Simulation summary

Compound, Space group, Case, Theory, Surface energy [J/m²]
AgP3O8 (110) surface, C2/m, 8.2 Å film, GGA-PBEsol, 0.15